Computed values

formula	symmetry	method	remark	result
AsSe4SF	P1	r2SCAN+D3(BJ)	-	hole effective mass (harmonic mean over directions) 0.668 m0; polycrystalline shear modulus in the Voigt-Reuss-Hill approximation 7.13 GPa; polycrystalline Young's modulus (Hill) 18.14 GPa; highest zone-center phonon frequency of the computed cell 530.6 cm^-1; Poisson's ratio from the Hill-averaged bulk and shear moduli 0.273
NaAuPbTe2 (sodium gold lead telluride)	P2/c	r2SCAN meta-GGA	-	hole effective mass (harmonic mean over directions) 0.456 m0
HfV2WO10 (hafnium vanadium tungsten oxide)	P4	mBEEF	doubtful	hole effective mass (harmonic mean over directions) 0.569 m0
FrRb3Br4	Cmmm	DFT (PBEsol)	doubtful	hole effective mass (harmonic mean over directions) 1.486 m0
BaSrCa4P4 (barium strontium calcium phosphide)	C2/m	r2SCAN meta-GGA	doubtful	hole effective mass (harmonic mean over directions) 0.884 m0
CsNaHgO2 (cesium sodium mercury oxide)	I4mm	r2SCAN meta-GGA	-	hole effective mass (harmonic mean over directions) 1.608 m0
Ca3Nb2O8 (calcium niobium oxide)	C2/m	DFT (PBEsol)	doubtful	hole effective mass (harmonic mean over directions) 2.391 m0
Ca2ScNbO6	Fm-3m	AK13	doubtful	hole effective mass (harmonic mean over directions) 1.536 m0